{"compound": "HfAlSi", "space_group": "Fdd2, no. 43", "method": "r2SCAN+SOC", "formation enthalpy [eV/atom]": -0.3}
{"compound": "Ga2Al4P3Bi3", "space_group": "P-4m2", "method": "GGA-PBEsol", "formation enthalpy [eV/atom]": -0.1}
{"compound": "In₂GaPSb₂", "space_group": "I4̄m2, no. 119", "method": "LDA", "remark": "doubtful: it includes the strain energy of another functional's geometry", "formation enthalpy [eV/atom]": -0.1}
{"compound": "HfTiS₃Se", "space_group": "Cm, no. 8", "method": "rVV10", "remark": "doubtful: it relaxed to a cell whose proportions differ from the given one's by over 8%", "formation enthalpy [eV/atom]": -1.5}
{"compound": "ScPdCuSn", "space_group": "F4̄3m, no. 216", "method": "r²SCAN", "formation enthalpy [eV/atom]": -0.6}
{"compound": "W₂Au₃Zn", "space_group": "P4/mmm, no. 123", "method": "optB86b-vdW", "formation enthalpy [eV/atom]": 0.2}
{"compound": "MgAgAs", "space_group": "P4/nmm, no. 129", "method": "PET-MAD-S 1.6 (machine-learned potential)", "formation enthalpy [eV/atom]": -0.4}
{"compound": "TaVCrRu", "space_group": "P4mm, no. 99", "method": "r2SCAN+rVV10", "remark": "doubtful: it includes the strain energy of another functional's geometry", "formation enthalpy [eV/atom]": -0.2}
{"compound": "SbNO", "space_group": "P32", "method": "HSE06", "remark": "doubtful: it includes the strain energy of another functional's geometry", "formation enthalpy [eV/atom]": 0.0}
{"compound": "Nb3IrRu2", "space_group": "P4/mmm", "method": "MS0", "formation enthalpy [eV/atom]": -0.3}
{"compound": "RuCu2Al3", "space_group": "P4/mmm", "method": "GGA-PBEsol", "formation enthalpy [eV/atom]": -0.4}
{"compound": "SrAl2O4", "space_group": "Pnma", "method": "r2SCAN+D3(BJ)", "formation enthalpy [eV/atom]": -3.2, "observed": "SrAl2O4 (α, P21): formation enthalpy -2338.9 kJ/mol, or -3.463 eV/atom (298 K)"}
{"compound": "ZrTaAlC", "space_group": "P63mc", "method": "r²SCAN", "formation enthalpy [eV/atom]": -0.7}
{"compound": "Ca₆PtO₈", "space_group": "Fm3̄m, no. 225", "method": "SCAN", "remark": "doubtful: it includes the strain energy of another functional's geometry", "formation enthalpy [eV/atom]": -2.8}
{"compound": "NiSi", "space_group": "P6₃/mmc, no. 194", "method": "HSE06", "remark": "doubtful: it includes the strain energy of another functional's geometry", "formation enthalpy [eV/atom]": 0.0, "observed": "NiSi (Pnma): formation enthalpy -85.9 kJ/mol"}
{"compound": "C15 Be₂Cu", "method": "PET-OMat-S (machine-learned potential)", "formation enthalpy [eV/atom]": -0.2}
{"compound": "TaWS₂Te₂", "space_group": "P3m1, no. 156", "method": "rev-vdW-DF2", "formation enthalpy [eV/atom]": -0.6}
{"compound": "ordered Lu₂Te₁.₅S₁.₅", "space_group": "Pm, no. 6", "method": "r2SCAN+D3(BJ)", "remark": "doubtful: it includes the strain energy of another functional's geometry", "formation enthalpy [eV/atom]": -1.9}
{"compound": "B₅N₂P₂As", "space_group": "R3m, no. 160", "method": "r2SCAN+SOC", "formation enthalpy [eV/atom]": -0.2}
{"compound": "BeCdGe₂Bi₄", "space_group": "I4̄, no. 82", "method": "HSE06", "formation enthalpy [eV/atom]": 0.2}
{"compound": "AgAu2InSb2", "space_group": "P-4m2", "method": "GGA-PBEsol", "formation enthalpy [eV/atom]": 0.0}
{"compound": "Al₄PAs₂Sb", "space_group": "P4̄m2, no. 115", "method": "PET-OMat-S (machine-learned potential)", "formation enthalpy [eV/atom]": -0.4}
{"compound": "Hf₂MoTiN₂", "space_group": "Amm2, no. 38", "method": "PET-MAD-S 1.6 (machine-learned potential)", "formation enthalpy [eV/atom]": -1.2}
{"compound": "Ag₇Si", "space_group": "Fm3̄m, no. 225", "method": "MACE-MPA-0 (machine-learned potential)", "formation enthalpy [eV/atom]": 0.1}